crystal; symmetry; case; method; result
ZrAuGa (11-20); P63mc; 4.4 Å thin film; r²SCAN; "mean distance to the nearest neighbour 2.772 Å; distance between the film's outermost nuclei 2.693 Å; shortest distance between two atoms 2.739 Å"
Y2NBi; -; (100)-oriented slab, film thickness ~11 Å, plane indexed on the ordered lattice, Al replacing the outermost Y atoms; GGA-PBEsol; "mean distance to the nearest neighbour 2.365 Å; height between the outermost atoms 9.349 Å; distance from a replaced site to the nearest atom of the rest of the film 1.921 Å"
CaCoSb2 (100); P4/nmm; 8.5 Å thin film; r²SCAN; "mean distance to the nearest neighbour 2.713 Å; distance between the film's outermost nuclei 7.120 Å; shortest distance between two atoms 2.458 Å"
MgAg3Zn3 (10-10); P63/m; 13.0 Å thin film; r²SCAN; "mean distance to the nearest neighbour 2.674 Å; distance between the film's outermost nuclei 12.28 Å; shortest distance between two atoms 2.594 Å"
InGa2AlO6; C2/c; (001) surface, 5.2 Å film; HSE; "mean distance to the nearest neighbour 1.836 Å; distance between the film's outermost nuclei 5.101 Å; shortest distance between two atoms 1.779 Å"
In2Al3P2As3 (100); Imm2; 8.1 Å thin film; HSE; "mean distance to the nearest neighbour 2.436 Å; distance between the film's outermost nuclei 6.958 Å; shortest distance between two atoms 2.328 Å"
TcP3 (010); Pnma; 7.7 Å thin film; r²SCAN; "mean distance to the nearest neighbour 2.225 Å; distance between the film's outermost nuclei 6.351 Å; shortest distance between two atoms 2.156 Å"
Mg2SeTe (11-20); P3m1; 11.0 Å thin film; HSE; "mean distance to the nearest neighbour 2.591 Å; distance between the film's outermost nuclei 9.505 Å; shortest distance between two atoms 2.483 Å"
SnS; I4/m; (100) surface, 16.6 Å film; HSE; "mean distance to the nearest neighbour 2.573 Å; distance between the film's outermost nuclei 14.46 Å; shortest distance between two atoms 2.566 Å"
Fe5Co3PdNi; P4mm; (110) surface, 7.6 Å film; GGA-PBEsol; "mean distance to the nearest neighbour 2.385 Å; distance between the film's outermost nuclei 5.940 Å; shortest distance between two atoms 2.301 Å"
HfAu2Zn (110); Fm-3m; 6.9 Å thin film; r²SCAN; "mean distance to the nearest neighbour 2.785 Å; distance between the film's outermost nuclei 4.650 Å; shortest distance between two atoms 2.739 Å"
Mn2Ga5; -; (100)-oriented slab, roughly 9 Å in thickness, outermost Ga sites occupied by Sn; GGA-PBEsol; "mean distance to the nearest neighbour 2.549 Å; height between the outermost atoms 8.849 Å; distance from a replaced site to the nearest atom of the rest of the film 2.696 Å"